| crystal | space group | system | functional | result |
|---|---|---|---|---|
| thortveitite-type Sc2Ge2O7 | - | - | r2SCAN | cell volume per atom 12.6 Å³/atom |
| InZr3N | Pm-3m | -2% axial strain in the [001] direction | PBEsol | cell volume per atom 17.7 Å³/atom |
| In3P2As | P-4m2 | P-4m2 ordering, 22% unlike pairs | PET-OMAD-S (machine-learned potential) | relative energy taking the P-4m2 atomic ordering with 44% unlike-species pairs as zero -0.005 meV/atom |
| GaPt2Cr | P4/mmm | - | r²SCAN+SOC | net magnetic moment μ 0.00 μB/atom |
| defect chalcopyrite In2HgSe4 | - | - | PBEsol+D3 | harmonic average of the effective mass of holes over crystal directions 0.132 m_0 |
| Ba2CaSe3 | P-3m1 | on the lattice of Ba2CaS3 | HSE06 | calculated bandgap 2.50 eV |
| Al4CoTa2 | Cm | - | HSE12s | cell volume per atom 15.6 Å³/atom |
| Ni2Se3 | R-3 | - | r2SCAN | unit-cell parameter a 6.199 Å; lattice constant c 15.67 Å; density ρ 6.769 g/cm^3; average nearest-neighbor distance 2.408 Å |